DFT results

According to TASK, S on Si's site near the interface of pseudomorphic Si0.75Ge0.25 on Si(001) (2.1 Å into the Si0.75Ge0.25 from interface 1, at a site bonded to 4 Si) (remark: one site in one model; the same calculation in HSE06 missed its lab check) has an ε(+2/+1) − E$_{VBM}$, Si$_{0.75}$Ge$_{0.25}$ of 0.05 eV and an ε(+1/0) − E$_{VBM}$, Si$_{0.75}$Ge$_{0.25}$ of 0.64 eV.